{"formula": "Si", "sg": "Fd-3m, No. 227", "case": "Mn_Si at the 30° Shockley partial, Burgers vector 1/6⟨112⟩, line along ⟨110⟩, glide plane (111), core structure: glide set, with its core atoms paired along the line, one defect per 15.4 Å of line", "xc": "DFT (r2SCAN)", "d_NN(Mn) at the dislocation core, q = -1 [Å]": 2.42, "Löwdin atomic charge of Mn at the dislocation core (defect charge state -1) [e]": 0.92, "local magnetic moment of Mn at the dislocation core, charge state -1 (Hirshfeld partitioning) [Bohr magnetons]": 3.79, "distance of the lowest-energy site from the dislocation core centre, charge state -1 [Å]": 2.0, "percentage excess in Voronoi volume, in the pristine core, at its preferred site in charge state -1 [%]": 8.2}